DFT results

* H/Ge(100)-(2×1) (1 ML, one H per dimer atom), In atom (in C2H6In; bonded to 2 C, and to Ge of the surface) of the adsorbed product of the step Ge-H* + InMe3 → Ge-InMe2* + CH4, coverage 0.78 per nm²: r2SCAN+rVV10 (remark: the product may have lower forms) bond length d(In-C) 2.16 angstrom, In–Ge bond length to the surface 2.64 angstrom, vertical distance above the highest heavy atom of the adsorbate-free surface 2.1 angstrom
* wurtzite AlN, Tc incorporated on the Al sublattice, net spin 2 μB at charge +2 and 1 μB at charge +1: r2SCAN total mass-weighted distortion ΔQ (+2/+1) 1.60 amu^½ Å, maximum ionic displacement between the +2 and +1 charge states 0.13 angstrom
* INT3 of HF2⁻ attack on the Ti-O bond of the TiF3-OTi(OH)3 cluster model of TiO2 in aqueous solution, 3 further explicit waters, etchant at 1 mol/L, a path on which the metal first binds the new group; at this point: with the bond whole and a new group other than water on the metal: ωB97M-V/SMD//B3LYP-D4 WBI of the Ti–O bond to the leaving group 0.47
* monoclinic HfO2 (P21/c), Sr on Hf's site next to interstitial H, charge 0, spin 1/2, about C1 symmetry, nucleus: O with 1 O at 2.08 Å and 4 Hf at 2.18 to 2.44 Å, 2.08 Å from the atom with the most spin: HSE06 (remark: this charge is never the stable one) spin-up minus spin-down p occupation in the atom's PAW sphere 0.351 electrons